Calculations on the gas-phase reaction P(OH) → P + OH with CCSD(T)//PBE0-D3(BJ) (remark: not checked against measurements) yield a bond strength as the dissociation enthalpy at T = 298 K of 351.0 kJ mol⁻¹.
Calculations on the gas-phase reaction SeMe(NEtMe) → SeMe + NEtMe with r²SCAN-D4//PBE0-D3(BJ) (remark: not checked against measurements) yield a bond strength as the dissociation enthalpy at T = 298 K of 178.2 kJ mol⁻¹.